According to r2SCAN+rVV10//rev-vdW-DF2, the reaction N2H4* → 2 NH2* on Ir(211) (remark: the same calculation in rev-vdW-DF2 missed its lab check) has an intrinsic activation energy of the surface step, from the adsorbed reactant of 0.28 eV and a transition-state energy relative to the gas-phase reactant of -2.06 eV.
According to ωB97X-D3(BJ), gaseous Sr(C5Me5)2⁻ (doublet, anion of: bis(pentamethylcyclopentadienyl)strontium) (remark: more diffuse functions might bind the anion more) has a net Hirshfeld charge on the Sr atom of 0.29 e, a Hirshfeld charge on each pentamethylcyclopentadienyl ligand of -0.64 e, a Hirshfeld atomic spin population of strontium of 0.58 and a Hirshfeld spin population on each pentamethylcyclopentadienyl ligand of 0.20.
According to PBE0-D3(BJ)/SMD//B3LYP-D4, the reaction of the SiO2 model cluster Si(OH)F2-OSiH3 with two molecules of HF in water that breaks the Si–O bond (explicit solvation by 3 extra waters, 1 molar etchant in preassociated form, associative channel) (remark: this method missed its lab check; the change with temperature is unreliable) has a decadic logarithm of the Eyring–Polanyi rate per bond in s⁻¹ at 80 °C with the pre-formed etchant complex at 1 mol dm⁻³ of 5.4.
At the GGA-PBEsol level, the hop of a host Al atom into an adjacent Al vacancy in Al5W (P6_322) (Al(6g) → equivalent site, jump length 2.79 Å, fractional displacement (0.33, 0.66, 0)) (remark: not checked against measurements) shows an activation barrier for the jump of 0.57 eV.
At the HSE06 on r2SCAN geometries level, an O atom (bonded to 2 Ga and 1 Zn; 3.75 Å from the defect) at interstitial H (charge +1; as a hydroxyl; nearest metals Ga at 2.4 Å, Zn at 2.6 Å, Ga at 2.6 Å, Ga at 3.1 Å and Zn at 3.1 Å) in amorphous InGaZnO4 (remark: such values missed their lab check; a learned potential made the glass; the sign means little, as η is near 1) shows a ¹⁷O quadrupole coupling constant (C_Q) of 3.86 MHz.
According to r²SCAN, a Zn atom (bonded to 4 O; 2.33 Å from the defect) at interstitial H (charge -1; as H on metal; nearest metals Zn at 1.6 Å, In at 2.0 Å, Zn at 2.3 Å, Zn at 2.8 Å and In at 3.3 Å) in In-Zn-O in the amorphous phase (In:Zn at. ratio 1:2) (remark: such values missed their lab check; a learned potential made the glass; usually not the lowest form at this charge) has a ⁶⁷Zn NQCC (C_Q) of -15.9 MHz and a η (EFG) of 0.38.
According to HSE06-D3(BJ)//r2SCAN+rVV10, the reaction SiH3Cl(g) → SiH3* + Cl* (dissociative adsorption; SiH3 goes to the Si rest atom and Cl to the Si adatom) at an adatom and the nearest rest atom (bare Si and bare Si) on clean Si(111)-2×2 with adatoms (1.54 nm² cell) (remark: its k-points omit Γ, so the gap may be too wide) has a calculated band gap of the thin slab before the reaction step (surface states included) of 1.11 eV, a pre-reaction HOMO level of the slab relative to E_vac of -5.26 eV, a slab ε_LUMO referenced to the vacuum level (before reaction) of -4.16 eV, a calculated band gap Eg of the thin slab with surface states at the transition-state geometry of 1.09 eV and a calculated thin-slab band gap including surface states with the products adsorbed of 1.01 eV.
At the r2SCAN molecular dynamics level, the recoil ejection of SiH2 from the surface of Si0.5Ge0.5(100)(2×1) with one H at each end of every dimer, after taking up 1.6 × 10¹⁴ HCl/cm² (kick along the outward normal to the group SiH2 as a whole, which has 1 Si-Si and 1 Si-Ge bonds to the surface and whose Si lies 1.87 Å below the highest atom, 1.22 nm² cell at 0 K, one trajectory after a recoil of 5.673 eV) shows a largest displacement of any substrate atom when the SiH2 fragment breaks free of the surface of 0.63 angstrom.